- Sc2CuAl (Amm2): r2SCAN states at the Fermi level 0.72 per eV per atom
- Sc2Ir12P7 (P-6): r2SCAN states at the Fermi level 0.46 per eV per atom
- Ca5GaBi6 (C2/m): r2SCAN+rVV10 states at the Fermi level 0.43 per eV per atom
- Y3PdAg2In3 (P-62m): r2SCAN states at the Fermi level 0.49 per eV per atom
- La6As2P3Se (C2/m): r2SCAN+rVV10 states at the Fermi level 0.20 per eV per atom
- TaVMo2 (P4/mmm): r2SCAN states at the Fermi level 0.62 per eV per atom
- Ba2Ir2In3 (C2/m): r2SCAN states at the Fermi level 0.40 per eV per atom
- Sr2Au4Zn3In (P-4m2): r2SCAN states at the Fermi level 0.40 per eV per atom